With HSE06, we obtain for a neutral Br-on-Sb antisite (Br_Sb) in cubic Ca3SbBr3 [Pm-3m] (28 atoms/cell) a theoretical widest gap near the Fermi level of 2.692 eV and a theoretical gap between filled and empty levels of 0.000 eV.